At the r2SCAN+SOC level, HfZrAsP in P-3m1 shows an average DOS within approximately ±0.2 eV of the Fermi level of 0.250 states/eV per atom.

At the DFT-HSE06 level, the (110) surface of ScZrRuFe in F-43m (6.7 Å film) shows an average DOS within approximately ±0.2 eV of the Fermi level of 0.403 states/eV per atom, a DOS spin polarization near E_F of -3.17 % and a largest single-site spin moment (m_max) of 2.739 μB.